DFT (LDA) run on Bi2O2Se (I4/mmm) finished: theoretical bandgap = 0.50 eV
hybrid DFT (HSE06) run on Ba2CaAu (P4/mmm) finished: frequency of the lowest Γ-point optical mode (negative values denote imaginary frequencies) = 44.95 cm^-1